First-principles data

crystal, space group, theory, absorption of a small sphere in water (400 to 700 nm) [μm²/μm³], absorption of a small sphere in water (700 to 1350 nm) [μm²/μm³]
AlPtTi, P6̄2m, DFT (r2SCAN), 14, 3.3
Nb₂HfGe₂, P4/mbm, DFT (r2SCAN), 13, 4.5
PdMg₃, P6₃/mmc, DFT (r2SCAN), 27, 2.6
GaCuIrSr, R3m, DFT (r2SCAN), 21, 5.4
NbSi, P2₁2₁2₁, DFT (r2SCAN), 12, 4.1
GaPd₁₂Y₄, Im3̄m, DFT (r2SCAN), 13, 3.8
Ni₃Sc₂Sr, P4/mmm, DFT (r2SCAN), 24, 6.8
Al₃PdTa₂, P6₃/mmc, DFT (r2SCAN), 14, 4.6
AlAu₂Ca₂, C2/m, DFT (r2SCAN), 30, 5.0
Ag₅Y, C2/m, DFT (r2SCAN), 30, 5.0
La3Pd12Ga, P4/mmm, DFT (r2SCAN), 11, 5.3
Ca2Ru2B2C, C2/m, DFT (r2SCAN), 13, 7.0
TaSc₅C₄, C2/m, DFT (r2SCAN), 20, 5.8
MgScY, I4mm, DFT (r2SCAN), 23, 6.7
LaNi3, R-3m, DFT (r2SCAN), 17, 4.8
LaPTe, Pnma, r2SCAN+rVV10, 6.2, 2.1
Rh₄Ca₃Ge₄, Immm, DFT (r2SCAN), 21, 5.5
In₂PtMg, Cmcm, DFT (r2SCAN), 15, 4.8
BaRhZn3, Imma, DFT (r2SCAN), 20, 9.4
TaTi₃C₄, Cmmm, DFT (r2SCAN), 9.1, 9.4
MgZn2Ga8, C2/m, DFT (r2SCAN), 3.2, 0.86
ZrIrPdZn, F-43m, DFT (r2SCAN), 16, 6.5
Y₃Si₄, Cmcm, DFT (r2SCAN), 13, 4.0
Pt₆La₅, Cmmm, DFT (r2SCAN), 12, 8.3